Simulation summary

Q: What does RPBE//r2SCAN+rVV10 give for an inhibitor layer of ethanethiol (bound by EtSH → C2H5S* + ½ H2) on clean Ru(0001) surface (1.57 nm² cell) (remark: r2SCAN+rVV10 missed its lab check on layers' densities and losses)?
A: The reaction energy per newly adsorbed molecule as the surface density rises from 4.4 to 5.1 molecules/nm² is -0.25 eV, the reaction energy per newly adsorbed molecule as the surface density rises from 5.1 to 5.7 molecules/nm² is 0.01 eV, the reaction energy per newly adsorbed molecule as the surface density rises from 5.7 to 6.3 molecules/nm² is 0.81 eV and the reaction energy per newly adsorbed molecule as the surface density rises from 6.3 to 7 molecules/nm² is 1.51 eV.

Q: What does HSE06 on r2SCAN+rVV10 geometries give for polar orthorhombic (Pca21) Hf0.5Zr0.5O2 with In on 6.25% of the cation sites and Ta on 6.25% of the cation sites (stress-free, one quasi-random Hf14Zr14In2Ta2O64 cell, uniform polarization reversal with oxygen crossing the cation planes, through Pbcm) (remark: not checked against measurements)?
A: The transition-state energy for polarization switching, relative to the initial polar state is 175.2 meV per formula unit.

Task: estimate the r²SCAN result for a Zn atom (bonded to 4 O; 3.98 Å from the defect) at an O vacancy holding two H (charge 0; as two H on metals; the missing O was bonded to 2 Ga and 1 Zn; nearest metals Ga at 1.7 Å, Ga at 1.9 Å, Zn at 2.0 Å, Zn at 3.8 Å and In at 3.9 Å) in non-crystalline InGaZnO4 (remark: not checked against measurements; a learned potential made the glass; with the core hole its sign may differ).
Answer: Zn 1s binding energy shift in the initial-state approximation, relative to the Zn mean in the pristine film -0.18 eV and defect-induced initial-state shift in the Zn 1s binding energy of the same atom -0.06 eV

Q: What does r2SCAN ΔSCF on HSE06 geometries give for an Al atom (bonded to 5 O at 1.76 to 2.17 Å; 5.2 Å into the amorphous Al2O3 from the interface) in a stack of Al2O3 on arsenic-terminated (001) In0.5Ga0.5As (remark: atoms' shifts narrowly missed their lab check; one small model of the interface; the alloy is an ordered stand-in; the frozen core made Al's shifts 12% off in test molecules)?
A: The Al 2p XPS peak shift towards higher binding energy from the average position inside the amorphous Al2O3 is -0.04 eV.

Task: estimate the rev-vdW-DF2//r2SCAN+rVV10 result for the reaction MoOCl4 → MoOCl3* + Cl* at a full inhibitor layer of butylphosphonic acid (bound by BuPO3H2 → PC4H10O3* + ½ H2; 5.9 per nm²) on clean Mo(110) surface (1.54 nm² cell) (remark: not checked against measurements; from a constrained structure, not a true saddle; the adsorbed precursor is ionized, so this holds only at about one per cell).
Answer: Ea from the adsorbed state 7.30 eV

Task: estimate the HSE06-D3(BJ)//r2SCAN+rVV10 result for the ligand transfer F* + HCl → Cl* + HF, which hands Cl to a top Al atom (originally bonded to 6 F) on α-AlF3(01-12), six-coordinated site (1.92 nm² cell) (remark: r2SCAN+rVV10 missed its lab check on barriers; a higher saddle may lie on the way; a lower path may exist; the barrier may be largely the molecule's release from another site; the saddle may be that of another motion).
Answer: intrinsic activation energy (relative to the adsorbed reactant) 1.39 eV, transition-state energy relative to the separated reactants 0.40 eV, backward barrier from the adsorbed product state 1.45 eV and overall barrier height with desorption, max(Ej − Ei) for state j after state i 1.39 eV

Q: What does harmonic transition-state theory on RPBE//rev-vdW-DF2 give for the reaction Ir(acac)3* → Ir(acac)2* + acac* on Ir(111) precovered with 1.9 acac per nm² (1.61 nm² cell, acac: acetylacetonate) (remark: the barrier may be too high, as the path starts above the reactants' lowest state; DFT didn't follow the whole path; may be too fast, as any rise to the separated fragments isn't counted)?
A: The log10 of the reactive sticking probability at 300 °C, assuming no blocking by the layer is -67.1.

Task: estimate the r2SCAN+rVV10 result for initially bare MgO(100) with 5.7 O per nm² removed and 2 Br put in place of each (1.41 nm² cell) (remark: a rebuilt layer, which a real surface needn't reach).
Answer: mean net atomic charge (Bader) of added Br with 2 Mg neighbors -0.84 e and r(Br-Mg), average bond length for added Br atoms bonded to 2 Mg 2.575 Å

Task: estimate the CCSD(T)//ωB97X-D3(BJ) result for electron-attachment-induced OCH2CF3 loss from gas-phase SiH3(OCH2CF3) giving SiH3⁻ (remark: not checked against measurements).
Answer: thermodynamic threshold (T = 0 K) 3.43 eV

Q: What does HSE06 on r2SCAN geometries give for an O atom (bonded to 3 In and 1 Zn; to 2 In and 1 Zn without the defect; 3.59 Å from the defect) at an O vacancy (charge +2; the missing O was bonded to 4 In; nearest metals In at 2.4 Å, In at 2.6 Å, In at 2.6 Å, In at 2.7 Å and Ga at 3.8 Å) in amorphous In-Ga-Zn-O (In:Ga:Zn = 3:2:1) (remark: such values missed their lab check; a learned potential made the glass)?
A: The nuclear quadrupole coupling constant C_Q of ¹⁷O is 3.45 MHz.

Q: What does DD-PBE0 on r2SCAN geometries give for an added Cd atom in a-SiO2 (charge 0, mean over cells) (remark: not checked against measurements; a learned potential made the glass)?
A: The ΔE‡ for 10 Å migration from the lowest-energy site is 1.58 eV.

Q: What does rev-vdW-DF2 give for Nb(CH3)2Cl on the Si-terminated (10-12) surface of NbSi2 (remark: the surface itself rearranges)?
A: The shortest Nb–Si bond length between adsorbate and surface is 2.60 Å, the shortest Nb_ads–Nb_surf distance is 2.95 Å, the shortest C–Nb bond length between adsorbate and surface is 2.57 Å, the shortest Cl–Nb bond length between adsorbate and surface is 2.60 Å, the longest intra-adsorbate Nb-C bond length is 2.26 Å and the niobium–chlorine bond length in the adsorbate is 2.50 Å.

Task: estimate the a collision-limit estimate on CCSD(T)//PBE0-D3(BJ) result for the gas-phase reaction Li(OtBu) → Li + OtBu (remark: not checked against measurements).
Answer: log10(k∞,max/s⁻¹) at 200 °C -26.3, log10(k∞,max/s⁻¹) at 300 °C -18.7 and log10(k∞,max/s⁻¹) at 400 °C -13.5

Task: estimate the r²SCAN result for the Au(i) defect in α-quartz SiO2 (net spin 1 μB at charge 0 and 0 μB at charge -1, in a metastable form at charge -1) (remark: one charge is never the lowest (negative U)).
Answer: offset ΔQ of the potential energy curve minima for charge states 0 and -1 2.56 amu^½ Å and peak atomic displacement for the 0/-1 charge-state pair 0.23 Å

Task: estimate the r2SCAN ΔSCF on HSE06 geometries result for a Si atom (bonded to 3 C at 2.00 to 2.02 Å; 0.0 Å from the defect's centre; 0.4 Å into the 4H-SiC from the interface at the Si face (0001) of 4H-SiC) at a Si dangling bond (backed by three C) (charge -1; 0.4 Å into the 4H-SiC from the interface at the Si face (0001) of 4H-SiC) in a stack of model 3 of the polar SiO2/4H-SiC interfaces (remark: atoms' shifts narrowly missed their lab check; one small model of the interface; the frozen core made Si's shifts 12% too large in test molecules).
Answer: Si 2p BE shift (reference: mean peak position inside defect-free 4H-SiC) -2.18 eV

Q: What does LAK on r2SCAN geometries give for an O atom (bonded to 1 Ga and 3 Zn; 2.46 Å from the defect) at an O vacancy holding one H (charge -1; as H on metal; the missing O was bonded to 2 Ga and 2 Zn; nearest metals Ga at 1.3 Å, Zn at 1.8 Å, Zn at 2.0 Å, Zn at 3.1 Å and Ga at 3.6 Å) in amorphous In-Ga-Zn-O (In:Ga:Zn = 1:3:6) (remark: such values missed their lab check; a learned potential made the glass; metals trap two of the electrons, and in HSE06 such forms are almost never as stable as charge +1; includes a lasting rearrangement of the glass)?
A: The nuclear quadrupole coupling constant C_Q of ¹⁷O is 1.05 MHz.

Task: estimate the r2SCAN (VASP) result for interstitial Na at the quadruple Shockley stacking fault (4,4) on (0001) in SiC (space group No. 186) (4H polytype, Zhdanov numbers counted towards the Si face, charge +1, relative to its lowest site in the bulk on the polar fault's lower-energy side) (remark: not checked against measurements; uncertain by about 0.01 eV from the potential step across the fault).
Answer: site energy at 4.7 Å from the fault center toward the cation face, next to 4 Si and 6 C 1.970 eV, defect site energy at a distance of 12.3 Å from the central plane of the fault in the anion-face direction (coordination: 4 C) 1.392 eV, site energy at 12.3 Å from the fault center toward the cation face, next to 4 Si and 6 C 2.025 eV, site energy E_site for a position adjacent to 4 Si and 6 C, offset 12.9 Å from the middle of the fault toward the anion-polar face 1.772 eV and relative energy of the site coordinated by 4 C, 12.9 Å from the fault centre towards the cation-terminated face 1.645 eV

Q: What does B2GP-PLYP-D3(BJ)//ωB97X-D3(BJ) give for the gas-phase dissociative ionization e⁻ + dmp → (CH3)2NCH2CHCH2⁺ + H + 2 e⁻ (parent molecule: 3-dimethylaminopropyl radical) (remark: not checked against measurements)?
A: The thermodynamic threshold (T = 0 K) is 9.00 eV.

Q: What does r2SCAN-D4/SMD//B3LYP-D4 give for the H2SO4-induced splitting of the Si–N bond in a water-solvated silicon nitride cluster (Si(NHSiH3)2(OH)-NHSiH3) (3 further explicit waters, etchant at 1 mol/L, its parts already together, an alternative to the lowest path found, associative path) (remark: this method missed its lab check; ωB97M-V's Si-N barriers are far below those from measured etch rates)?
A: The ΔG‡ at 25 °C (maximum rise in G from the reactants or any prior minimum) is 26.9 kJ/mol.

Task: estimate the ωB97X-D3(BJ) result for gaseous AuCl(C2H4)⁻ (doublet, anion of: chloro(ethylene)gold).
Answer: Hirshfeld charge q(Au) 0.01 e, Hirshfeld charge q(Cl) -0.55 e, Hirshfeld charge on the C2H4 ligand -0.46 e, net Hirshfeld spin population at the Au site 0.13, net Hirshfeld spin population at the Cl site 0.03 and Hirshfeld spin population on the ethylene ligand 0.84

Q: What does rev-vdW-DF2 give for solid Ga2(OtBu)6 (molecular crystal, space group P-1, 1 formula unit per primitive cell, hypothetical packing copied from the In analogue, an ordered model of a disordered crystal)?
A: The density is 1.292 g/cm³ and the Γ-point frequency of the lowest optical branch is 39 1/cm.

Q: What does RPBE on r2SCAN geometries give for the recoil ejection of SiF3 from the surface of (100)-oriented Si0.5Ge0.5 (2×1 reconstruction, starting termination of one H per dimer atom, subsequent HF uptake of 2.4 nm⁻²) (kick along the outward normal to the group SiF3 as a whole, which has 1 Si-Ge bond to the surface and whose Si lies 1.01 Å below the highest atom, 1.22 nm² cell at 0 K) (remark: not checked against measurements)?
A: The unrelaxed removal energy of neutral SiF3 (all atoms fixed) is 2.55 eV.

Q: What does r²SCAN give for polar orthorhombic (Pca21) ZrO2 with Tm on 12.5% of the cation sites and compensating vacancies on 3.12% of the O sites (stress-free, one quasi-random Zr28Tm4O62 cell) (remark: not checked against measurements; the polar phase is strongly distorted)?
A: The a lattice parameter is 5.269 Å, the cell parameter b is 5.116 Å and the c lattice parameter is 5.142 Å.

Task: estimate the PBE0-D3(BJ)/SMD//B3LYP-D4 result for the breaking of the Al-O bond in a cluster model of Al2O3, Al(OH)2(H2O)-OAl(OH)2(H2O), on reaction with HBr in the aqueous phase (3 further explicit waters, etchant at 1 mol/L, its parts already together, direct path with no adduct) (remark: this method missed its lab check; includes the metal's uptake of water; the metal may hold too few waters; forms with a further bridge, which can be much lower, were left out).
Answer: reactant-complex free energy at 25 °C, referenced to the free reactants -31.6 kJ/mol, activation free energy with respect to the isolated reactants at 25 °C (Al–Br formation with Al–O scission) 22.2 kJ/mol and ΔGPC relative to isolated reactants (T = 25 °C) -5.8 kJ/mol

Q: What does r2SCAN+rVV10 give for the reaction N-H* + SiMe(NMe2)3 → N-SiMe(NMe2)2* + HNMe2 (first ligand exchange) on β-Si3N4(0001) terminated with 6.0 NH2 and 6.0 NH groups per nm² (1.50 nm² cell) (remark: not checked against measurements)?
A: The adsorption energy before reaction, E(adsorbed) − E(separated) is -0.66 eV, the reaction energy ΔE, separated reactants → separated products is -0.39 eV, the ΔE_rxn from the separated reactants to the adsorbed products, prior to desorption is -0.75 eV and the desorption energy E_des (gaseous product) is 0.36 eV.

Q: What does CCSD(T)//ωB97X-D3(BJ) give for the gas-phase ion-pair formation e⁻ + RhFCl → RhCl⁺ + F⁻ + e⁻ (remark: not checked against measurements)?
A: The thermodynamic threshold (T = 0 K) is 9.66 eV.

Task: estimate the HSE06 result for the Zn(i) defect in wurtzite BeO.
Answer: nearest-neighbour distance dNN of Zn (neighbour: O), charge -2 1.90 Å, nearest-neighbour distance dNN of Zn (neighbour: O), charge -3 1.93 Å and nearest-neighbour distance dNN of Zn (neighbour: O), charge -4 1.94 Å

Task: estimate the rev-vdW-DF2 result for the reaction H2O* + O* → 2 OH* on Co(0001) (remark: not checked against measurements).
Answer: ΔEr (each adsorbed species calculated separately) -0.37 eV

Q: What does DD-RSH-CAM give for the Si(N) defect in yttrium aluminum nitride YAl3N4 (space group No. 8) (an ordered alloy, on the 2a site with 4 Al neighbours at a mean 2.02 Å) (remark: this charge state isn't settled)?
A: The nearest-neighbour distance dNN of Si (neighbour: N), charge +5 is 1.72 Å, the silicon displacement from the lattice site in the +5 charge state is 1.85 Å, the nearest-neighbour distance dNN of Si (neighbour: N), charge +4 is 1.73 Å, the silicon displacement from the lattice site in the +4 charge state is 1.92 Å, the nearest-neighbour distance dNN of Si (neighbour: Al), charge 0 is 2.44 Å and the silicon displacement from the lattice site in the 0 charge state is 0.24 Å.

Task: estimate the scalar-relativistic ωB97M-V result for an isolated pair of neutral Fe and Cu atoms (lowest electronic state found, relative to the separate atoms) (remark: not checked against measurements).
Answer: pair interaction energy at an interatomic distance of 2 Å -0.543 eV

Q: What does rev-vdW-DF2 give for SiBrN(CH3)2(ads) on the mixed Mo–Si termination of tetragonal MoSi2(110)?
A: The net QTAIM charge on the adsorbate is -0.33 e, the work function change upon adsorption at one adsorbate per 1.25 nm² is -0.16 eV and the maximum harmonic vibrational wavenumber of the adsorbate is 2994 1/cm.

Task: estimate the r²SCAN result for an O atom (bonded to 3 In; 2.99 Å from the defect) at interstitial H (charge -1; as a hydroxyl; nearest metals In at 2.4 Å, In at 2.7 Å, In at 2.7 Å, In at 2.7 Å and In at 2.8 Å) in a-InZnO (In:Zn = 5:1) (remark: such values missed their lab check; a learned potential made the glass; it may ionize in a larger cell; metals trap two of the electrons, and in HSE06 such forms are almost never as stable as charge +1).
Answer: nuclear quadrupole coupling constant C_Q of ¹⁷O 5.13 MHz and η (EFG) 0.29